Task: estimate the SCAN+rVV10 result for Fe₄TiMg in F4̄3m (uniaxial [111] strain of +1%, laterally clamped) (remark: doubtful).
Answer: calculated band gap Eg 0.00 eV

Q: What does GW (G0W0@r²SCAN) give for Ba₃SSe₂ in P3̄m1 ((112̄0) plane strained biaxially by +2%, remaining dimensions unchanged)?
A: The calculated Eg (direct) is 3.708 eV.